DFT results

Yb3InC (Pm-3m), Ge substituting for C, 1 in 7; optPBE-vdW; density of states within about 0.4 eV of the Fermi energy 1.248 states/eV per atom
CuHgF5 (C2/m), Cd substituting for Cu, 1 in 4; DFT-HSE06 (remark: doubtful: the moment doesn't fit the electron count, so bands are partly filled on this k-mesh); calculated width of the largest electronic gap close to EF 1.688 eV; calculated energy gap between occupied and unoccupied states 0.000 eV; M_tot per cell 1.751 μB; max. atomic spin moment ms 1.177 μB
trigonal TiZr3SeTe7 (P3m1), neutral antisite Se on the Te sublattice (site 7 of 7), relative to the pure elements, supercell of 36 atoms; PET-OMat-S (machine-learned potential) (remark: doubtful: it includes the strain energy of another functional's geometry); energy of formation -0.4 eV
Hf6NiSe2 (P31m), neutral H interstitial, 27-atom cell, from the pure elements; DFT (LDA) (remark: doubtful: it includes the strain energy of another functional's geometry); energy of formation -0.6 eV
trigonal intermetallic Rh2CoAl(11-20) surface (P3m1), slab thickness = 5.4 Å; PBEsol+DMFT; largest screened d-shell local moment in the paramagnetic phase 1.284 μB; largest instantaneous d-shell magnetic moment 1.746 μB; quasiparticle mass renormalization 2.342
high quartz (silicon dioxide); DFT-r2SCAN; calculated electronic band gap 6.3 eV [experiment: SiO2 (quartz, P3121): band gap = 9.0 eV (approximate)]
rhombohedral ordered Ga0.4Al0.6 (R-3m), neutral Al vacancy defect (next to 6 Al and 6 Ga), 65-site supercell, μ_Al at the Al-rich limit; PET-OMat-S (machine-learned potential); energy of formation 0.3 eV
monoclinic rubidium iridium oxide Rb4IrO4(010) surface (C2/m), slab thickness = 12.9 Å; MACE-MPA-0+D3(BJ) (machine-learned potential); surface energy σ 0.7 J/m2
orthorhombic strontium copper oxide SrCu2O2 (Fddd), substitutional Se impurity at the Cu site, on 1 of 12 sublattice sites; mBEEF (remark: doubtful: it includes the strain energy of another functional's geometry); energy of substitution 0.8 eV
Na2PtTe2 (Cmc21), (010) surface, 11.4 Å film; BEEF-vdW (remark: doubtful: it includes the strain energy of another functional's geometry); surface energy σ 0.4 J/m2
trigonal Ba3Se2Po (P-3m1); DFT-HSE06; calculated width of the largest electronic gap close to EF 2.140 eV; calculated energy gap between occupied and unoccupied states 2.140 eV
Ir2ZnGa (Fm-3m); TM (remark: doubtful); density of states within about 0.4 eV of the Fermi energy 0.314 states/eV per atom
tetragonal barium iridium platinum germanide Ba2IrPt3Ge4 (P-4m2), neutral Pt vacancy defect (4-fold site), relative to the pure elements, supercell of 30 atoms; DFT-HSE06 (remark: doubtful: it includes the strain energy of another functional's geometry); energy of formation 1.5 eV
Ga4Al2P3Sb3 (Pm), Zn substituting for Ga (next to 1 P and 3 Sb), 1 in 8; DFT-HSE06; calculated energy gap between occupied and unoccupied states 0.000 eV
trigonal intermetallic Sr6RhPt (P-31c), substitutional Al impurity at the Pt site, on 1 of 4 sublattice sites; DFT (LDA); density of states within about 0.4 eV of the Fermi energy 0.702 states/eV per atom
LiScI4 (C2/m), sheet, 1 layer; r2SCAN+D3(BJ) (remark: doubtful); hole effective mass (harmonic mean over directions) 0.722 m0
cubic intermetallic Y2ZnIn (Fm-3m), neutral H interstitial, relative to the pure elements, supercell of 32 atoms; r2SCAN+D3(BJ)-ATM+SOC; energy of formation -0.1 eV
HP-clinoenstatite magnesium metasilicate, substitutional Nb impurity at the Si site, on 1 of 8 sublattice sites; DFT-PBEsol; energy of substitution 2.7 eV
monoclinic K2Rb4AsP (C2/m); DFT-r2SCAN; heat of formation -0.4 eV atom⁻¹
orthorhombic PtZr2Si2Ge (Pmn2_1); PET-OMat-S (machine-learned potential); modulus of rigidity (Hill average) 60.35 GPa; polycrystalline Young's modulus (Hill) 158.9 GPa; Poisson's ratio (Hill) 0.317; isotropic aggregate VP 5.210 km s⁻¹; isotropic aggregate VS 2.699 km s⁻¹; Debye temperature derived from elastic moduli 350.4 K
triclinic intermetallic Ta10IrPd (P-1); r2SCAN+SOC; volume 17 Å3/atom
TlCl (Fm-3m), (001) surface, 12.7 Å film; evGW0@r2SCAN; calculated direct band gap 5.412 eV [experiment: bulk TlCl (CsCl structure, Pm-3m): smallest direct gap = 3.41 eV (4.2 K, X6+ to X6-)]
Ti4Co7Ge6 (Im-3m), Re substituting for Ti, 1 in 8; HSEsol; density of states within about 0.4 eV of the Fermi energy 0.438 states/eV per atom
Mg3ZnSn2O8 (Imm2), neutral Sn vacancy, 28-atom cell; LC-ωPBE; M_tot per cell 4 μB; max. atomic spin moment ms 0.718 μB
RuIr3 (C2/m), neutral Ru-on-Ir antisite (site 3 of 3), 32-atom cell; r2SCAN+D3(BJ)-ATM+SOC; density of states within about 0.4 eV of the Fermi energy 0.884 states/eV per atom
orthorhombic germania(001) surface (Pnma), slab thickness = 12.2 Å; EV93; E_vac − E_VBM 6.7 eV
TaRu3 (C2/m), neutral Ta vacancy, 32-atom cell, Ta-rich; DFT-PBEsol; energy of formation 4.6 eV
orthorhombic SnPb4S3Se2 (Imm2); DFT-HSE06; calculated width of the largest electronic gap close to EF 0.544 eV; calculated energy gap between occupied and unoccupied states 0.544 eV
tetragonal rubidium scandium oxide RbScO2(110) surface (I-42d), slab thickness = 10.5 Å; r2SCAN+D3(BJ); E_vac − E_VBM 4.5 eV
tetragonal intermetallic Zr5Cu3 (P4/mmm), neutral Cu vacancy defect (12-fold site), 32-site supercell, μ_Cu at the Cu-rich limit; DFT-r2SCAN (remark: doubtful: the cells may differ in a second way, such as a distortion that only some of them made, so their differences needn't come from the stated change); energy of formation 1.1 eV
tetragonal intermetallic La5Ag3(110) surface (P4/mmm), slab thickness = 5.3 Å; DFT-HSE06; density of states within about 0.2 eV of the Fermi energy 1.040 states/eV per atom
hexagonal calcium platinum boride CaPt3B (P-6m2); DFT (LDA); density of states within about 0.4 eV of the Fermi energy 0.222 states/eV per atom